First-principles data

Within DFT-HSE06, cation-codoped polar orthorhombic Hf0.5Zr0.5O2 containing Ga (6.25% of cation sites) and P (6.25% of cation sites) (unstressed, one Hf14Zr14Ga2P2O64 special quasi-random structure, single-domain, long axis labelled 1, positive 3 along the polarization relative to the fluorite parent phase) (remark: not checked against measurements; functionals disagree widely) is found to have a 33 component of the piezoelectric stress tensor e of -0.83 C/m².
Cl adatom on the Ir(111) surface with an initial N areal density of 3.9 nm⁻² (supercell area of 1.03 nm²) was studied in RPBE//rev-vdW-DF2 (remark: the same calculation in rev-vdW-DF2 missed its lab check on clean surfaces), where its energy of adsorption (negative = exothermic) equals -2.23 eV and its adsorption energy penalty vs. the clean surface (positive = weaker binding) equals 0.34 eV.
Within PW6B95-D3(BJ)//ωB97X-D3(BJ), the reaction of TiBr4 with CH3CH2OH to form Ti(CH3CH2O)Br3 and HBr in the gas phase (remark: the same calculation in ωB97M-V missed its lab check on transition metals' reaction enthalpies) is found to have an enthalpy of reaction at 298 K of -19.7 kJ/mol.
a 4-atom zinc nucleus on the clean distorted cubic TaN(100) surface (prior to any reaction with the substrate) was studied in RPBE (remark: the same calculation in r2SCAN+rVV10 missed its lab check; a soft, vacancy-free slab, unlike the real crystal), where its energy change on going from the flat-lying to the heaped or upright form equals 0.49 eV.
A Zn atom (bonded to 2 O at 2.07 to 2.19 Å and 1 Hf at 3.23 Å; 1.7 Å from the defect's centre; 1.9 Å into the amorphous HfO2 from the interface) at an O vacancy (charge 0; 3.1 Å into the amorphous HfO2 from the interface) in a stack of amorphous HfO2/amorphous InGaZn4O7 heterostructure was studied in DFT-HSE06 (remark: one small model of the interface; includes a wider rearrangement of the stack), where its zinc partial atomic charge (IAO scheme, ground state) equals 1.10 e.
B substituting for Si at the tetragonal MoSi2(110)/N-terminated TiN(111) coincidence interface (A = 0.71 nm² per solute, coincidence lattice of 4:9 surface meshes, azimuthal rotation 0.1°, TiN strained by 0.9% and 0.6%) was studied in RPBE (remark: the same calculation in r2SCAN missed its lab check; an idealized interface, with no sites tried inside the TiN; the fracture surfaces are metastable), where its Rice-Wang change in work of separation per solute atom, solute on the TiN fracture surface (negative if embrittling) equals -1.12 eV.
An H atom (of a hydroxyl; nearest O at 0.969 and 2.42 Å; its O has Zn at 2.01 Å (which has 4 O), Zn at 2.04 Å (4 O), Zn at 2.05 Å (4 O)) at interstitial H (charge +1; as a hydroxyl; nearest metals Zn at 2.4 Å, Zn at 2.5 Å, Zn at 2.6 Å, Zn at 3.2 Å and Zn at 3.2 Å) in amorphous ternary oxide containing gallium and zinc in a mole ratio of 1 to 2 was studied in HSE06 on r2SCAN geometries (remark: such values missed their lab check, which had only other elements; a learned potential made the glass), where its C_Q (e²qQ/h) of ²H equals 0.295 MHz and its asymmetry parameter of the nuclear quadrupole interaction equals 0.04.
a regular Si-Si bond adjacent to the SiO2-on-relaxed-Si0.5Ge0.5(001) interface (0.7 Å into the Si0.5Ge0.5 from interface 2, total charge 0, reaction: Si-Si + H2 → Si-H + H-Si) was studied in r2SCAN+rVV10 (remark: one path at one site in one model; not checked against measurements), where its initial-state energy on the reaction path, measured from the bare neutral site and isolated H2 equals 0.16 eV, its E_TS − E(site⁰) − E(H2, gas) equals 2.15 eV and its final-state energy on the reaction path, measured from the unreacted neutral site and isolated H2 equals 1.07 eV.
Gadolinium substituting for gallium (GdGa) in ordered Ga0.25Al0.75P in P-43m, No. 215 (ordered alloy) was studied in r2SCAN with HSE06 band edges, where its only stable charge state equals 0.00 e.
Within PBEsol at r2SCAN's lattice, the hydrogen interstitial (H(i)) in ZnTe (charge +1, C3v symmetry, local vibrational mode: the highest of 2, mainly a stretch of Te-H) is found to have a harmonic vibrational frequency (64-site supercell, single k-point) of 1824 1/cm.
Within RPBE on r2SCAN geometries, manganese impurity atoms dissolved in V2N in P-31m, No. 162 (rich limits from the elemental reference phases or the onset of spontaneous vacancy formation, neglecting secondary compound phases) (remark: not checked against measurements; this route is in doubt) is found to have an equilibrium interstitial diffusion activation energy Q in the V-rich limit, measured from its lowest-energy site of 3.88 eV and an equilibrium interstitial diffusion activation energy Q in the N-rich limit, measured from its lowest-energy site of 5.16 eV.
A C atom (in C7H11HfN; bonded to 3 H and N; one of 2 alike) of the adsorbed product of the step O-H* + O-Hf(C5H5)(NMe2)2* → (O)2Hf(C5H5)(NMe2)* + HNMe2 (earlier: HfCp(NMe2)3 binds at O-H and loses NMe2 as HNMe2) on hydroxylated monoclinic HfO2 (001) facet with 7.6 μ-OH groups per nm² (adsorbed at a surface density of 0.95 × 10¹⁴ per cm²) was studied in r2SCAN+rVV10 (remark: the product may have lower forms), where its smallest bonded C–H distance equals 1.09 Å, its d_max(C–H) equals 1.10 Å, its d_C-N equals 1.46 Å and its z − z(top heavy atom of the adsorbate-free surface) equals 1.6 Å.
Within rev-vdW-DF2, a stack of α-In2Se3-type In2S3 (fourfold side down), α-In2Se3-type In2S3 (fourfold side up) and α-In2Se3-type In2S3 (fourfold side down) (bottom to top) in AbBcA BcAaB AbBcA stacking (bottom-up stacking notation, uppercase anions) (remark: not checked against measurements; this method probably binds layers somewhat too strongly) is found to have an interlayer binding energy per interface of 16.25 meV Å⁻².
A Cl atom (bonded to B, and to Al of the surface; one of 2 alike) of intact adsorbed BCl3 on AlN(0001) surface with three F atoms per four surface Al atoms (adsorbed at a surface density of 1.00 × 10¹⁴ per cm²) was studied in r2SCAN on r2SCAN+rVV10 geometries (remark: the slab has an unscreened polarization field; a bond of the surface opens), where its Bader effective charge of chlorine in the ground state equals -0.70 e, its Q_Bader of Cl (final state, incl. core-hole charge) equals 0.00 e, its core-hole-induced increase in the adsorbate's Bader electron count (overestimates CT) equals 0.17 and its range (max − min) of Cl 2p3/2 shifts over like atoms in the initial-state approximation equals 0.06 eV.
Within HSE06 on r2SCAN+rVV10 geometries, Ba-doped m-ZrO2 (P21/c), 6.25 cat% Ba, with 3.12% compensating O vacancies (on a (111) polar-phase template at +2% epitaxial strain, in its own energetically favored orientation, one Zr30Ba2O62 quasirandom configuration) (remark: not checked against measurements) is found to have a calculated VBM–CBM gap (counting any defect levels) of 5.33 eV.
Within RPBE//rev-vdW-DF2, the reaction Al(iPr-amd)(CH3)2* → Al(CH3)2* + iPr-amd* on Al/Cu-terminated θ-CuAl2(101) (iPr-amd: N,N'-diisopropylacetamidinate) (remark: this method puts whole depositions too far uphill) is found to have a reaction energy with each species adsorbed separately of -0.27 eV.